Calculated properties

- Al$_{2}$GaCu$_{5}$ [I4/mmm], (100) facet, 6.3-Å-thick slab: PBEsol (remark: doubtful) density of states within about 0.2 eV of the Fermi level 0.351 states/eV per atom
- IrRhZnSn [F-43m], (110) surface, 4.4 Å film: TM (remark: doubtful) density of states within about 0.2 eV of the Fermi level 0.668 states/eV per atom
- GaRuMg [I4mm], (110) facet, 9.0-Å-thick slab: HSE06 density of states within about 0.2 eV of the Fermi level 0.383 states/eV per atom
- Ca6Mg2N [Fm-3m], (111) surface, 17.7 Å film: r²SCAN density of states within about 0.2 eV of the Fermi level 0.791 states/eV per atom
- In$_{7}$Au$_{2}$Sr$_{3}$ [C2/m], (100) facet, 5.0-Å-thick slab: r²SCAN density of states within about 0.2 eV of the Fermi level 0.626 states/eV per atom
- GdPtSi [I41md], (110) surface, 5.8 Å film: HISS density of states within about 0.2 eV of the Fermi level 0.434 states/eV per atom, spin polarisation near the Fermi level -10.32 %, largest spin moment on one atom 7.153 μB
- Au3Cu3Ga [P63/m], (0001) surface, 11.2 Å film: r²SCAN density of states within about 0.2 eV of the Fermi level 0.317 states/eV per atom
- ScZrRuGa [P4mm], (110) surface, 4.6 Å film: r2SCAN+SOC (remark: doubtful) density of states within about 0.2 eV of the Fermi level 0.906 states/eV per atom
- BiRhCa [Pnma], (001) facet, 15.9-Å-thick slab: HSE06 (remark: doubtful: the cells may differ in a second way, such as a distortion that only some of them made, so their differences needn't come from the stated change) density of states within about 0.2 eV of the Fermi level 0.438 states/eV per atom
- CrRu2 [C2/m], (001) surface, 6.0 Å film: PBEsol density of states within about 0.2 eV of the Fermi level 1.403 states/eV per atom, spin polarisation near the Fermi level -1.04 %, largest spin moment on one atom 1.519 μB
- Al$_{3}$Cr, thin film exposing the (0001) face, roughly 9 Å in thickness, outermost Al sites occupied by In: MS0 density of states within about 0.2 eV of the Fermi level 0.528 states/eV per atom, spin polarisation near the Fermi level -8.49 %, largest spin moment on one atom 3.239 μB
- Zn$_{2}$AgPd$_{8}$ [C2/m], (100) facet, 13.1-Å-thick slab: HSE06 density of states within about 0.2 eV of the Fermi level 0.440 states/eV per atom
- Pt2Te [P63/mmc], (10-10) surface, 13.5 Å film: PBEsol (remark: doubtful) density of states within about 0.2 eV of the Fermi level 0.618 states/eV per atom
- InAuZr, thin film exposing the (10$\bar{1}$0) face, around 12 Å in thickness, indices relative to the ordered structure's axes, outermost Au exchanged for Pd: HSE06 density of states within about 0.2 eV of the Fermi level 0.490 states/eV per atom
- SrAuAg [P-6m2], (11-20) surface, 11.8 Å film: PBEsol (remark: doubtful) density of states within about 0.2 eV of the Fermi level 0.285 states/eV per atom
- Cu$_{2}$P [Fm$\bar{3}$m], (111) facet, 6.2-Å-thick slab: TM density of states within about 0.2 eV of the Fermi level 0.823 states/eV per atom